Computed values

Task: estimate the r²SCAN+rVV10 result for the band of the O-H stretch of OH bonded to Si (mixed with the O-H stretch of OH bonded to B and Hf; 2 modes per cell) at the reacting site after the step B-O-H* + HfCl4 → B-O-HfCl3* + HCl (earlier: BCl3 binds at O-H and loses Cl as HCl, then H2O replaces the grafted group's Cl with OH, releasing HCl (twice)) on α-cristobalite SiO2(101) surface with 4.9 single silanol groups per nm² (cell area 1.6 nm²) (remark: such values missed their lab check in r2SCAN+rVV10; the product may have lower forms).
Answer: harmonic vibrational frequency (intensity-weighted average) 3772 cm⁻¹, Morse-corrected vibrational frequency 3583 cm⁻¹ and vibrational wavenumber in the harmonic approximation with hydrogen exchanged for deuterium 2748 cm⁻¹